an isolated pair of neutral Be and Fe atoms, lowest electronic state found, relative to the separate atoms
functional: scalar-relativistic CCSD(T)
remark: not checked against measurements
energy relative to the separated atoms at R = 0.35 Å: 618.4 eV
energy relative to the separated atoms at R = 0.4 Å: 438.5 eV
energy relative to the separated atoms at R = 0.45 Å: 321.7 eV
energy relative to the separated atoms at R = 0.5 Å: 241.1 eV
energy relative to the separated atoms at R = 0.6 Å: 137.9 eV
energy relative to the separated atoms at R = 0.7 Å: 78.71 eV